Simulation summary

Formula	Space group	Case	Functional	Remark	Result
adsorbed Cl atom on the Si-terminated NbSi2(10-12) surface precovered with 11.7 F atoms/nm²	-	in-plane cell area 1.53 nm²	rev-vdW-DF2	this method missed its lab check on clean surfaces; the surface itself rearranges; the layer rearranges into a lower form than its reference; the layer has a lower arrangement that the search missed; may include a further rebuilding of the surface	adsorbate binding energy (negative = attractive) -3.75 eV
interstitial O in amorphous In-Zn-O with an In/Zn atomic ratio of 1/3	-	site where it relaxes to a peroxide ion at charge 0, O bonded to Zn (1.98, 2.00 Å) and its partner O to Zn (1.99 Å), In (2.14 Å), E_F at the conduction band bottom, against ½O2	HISS	a learned potential made the glass; not checked against measurements, and a related check on crystals missed; one site in one model; includes a lasting rearrangement of the glass	formation energy in charge state -2 -1.17 eV
rutile tin dioxide	#136	chromium replacing tin, charge -1, spin 3/2, about D2h symmetry, nucleus: O with 3 Sn at 2.06 Å, 3.81 Å from the atom with the most spin, mean of 4 alike	hybrid DFT (HSE06)	-	Fermi contact hyperfine coupling a_iso of ¹⁷O -1.03 MHz; anisotropic ¹⁷O hyperfine coupling constant b (A∥ = a + 2b) -0.21 MHz; eQV_zz/h at the ¹⁷O nucleus 6.50 MHz; EFG asymmetry parameter η 0.07; Voronoi spin population of the atom 0.002 electrons; p-orbital spin population in the atom's PAW sphere 0.002 electrons
In-Ga-O in the amorphous phase (In:Ga at. ratio 1:5)	-	In atom (with a share of the trapped electrons; neighbours O at 2.16, 2.16, 2.22 and 2.35 Å; nearest metal Ga at 2.66 Å; 5.17 Å from the defect) at interstitial H (charge -1; as a hydroxyl; nearest metals Ga at 2.5 Å, In at 2.7 Å, Ga at 2.7 Å, Ga at 2.9 Å and Ga at 2.9 Å)	LAK on r2SCAN geometries	such values missed their lab check, which had only other elements; a learned potential made the glass; metals trap two of the electrons, and in HSE06 such forms are almost never as stable as charge +1; the sign means little, as η is near 1	nuclear quadrupole interaction constant C_Q(¹¹⁵In) 319 MHz; EFG asymmetry parameter η 0.93
4H-silicon carbide	-	vanadium replacing silicon paired with a native carbon interstitial, 4H polytype, charge +2, spin 1/2, on the quasi-cubic site of Si, about Cs symmetry, nucleus: Si with 4 C at 1.86 to 1.92 Å, 3.55 Å from the atom with the most spin, mean of 2 alike	PBEsol on HSE06 geometries	the isotropic part lacks core polarization	²⁹Si isotropic hyperfine coupling constant -59.1 MHz; b(²⁹Si) (A∥ = a + 2b) -5.64 MHz
(2×1) reconstruction of clean Si(001)	-	band of the Ge-Si stretch of SiH3 bonded to Ge (one mode per cell) at the reacting site after the step SiH4(g) → SiH3* + H* (at neighbouring atoms of two dimers in one row (bare Ge and bare Ge)), in-plane cell area of 2.4 nm²	r2SCAN+rVV10	the product may have lower forms	band position (harmonic approximation) 352 cm-1; vibrational wavenumber in the harmonic approximation with hydrogen exchanged for deuterium 341 cm-1
solid Cr(py)(CO)3	-	molecular crystal, SG P21/c, 4 f.u./primitive cell	rev-vdW-DF2	this method missed its lab check on differences between like compounds; this functional's sublimation energies depend on the pseudopotentials	sublimation energy at 0 K without ZPE 100.5 kJ/mol; Δ_subH at 298 K 94.1 kJ/mol; intermolecular cohesive energy (molecules fixed in their crystal conformation) 102.5 kJ/mol; energy of the gas-phase optimised molecule relative to the isolated molecule in its crystal conformation -2.0 kJ/mol
bilayer InS (GaSe-type, parallel) under interlayer sliding AbbA BccB → AbbA CaaC	-	stacking written from the bottom layer up, anion sites capitalized	optB86b-vdW	not checked against measurements	lattice constant a (taken from the isolated layer and kept fixed) 3.868 Å; change in the potential step ΔV = V(vacuum above) − V(vacuum below) -18.0 mV; switchable 2D polarization (half the absolute change in out-of-plane dipole moment per unit area) 0.080 pC/m; ideal interlayer shear strength 350 MPa; second-order 2D elastic constant C11 of a single sheet 60.1 N/m; second-order 2D elastic constant C12 of a single sheet 17.3 N/m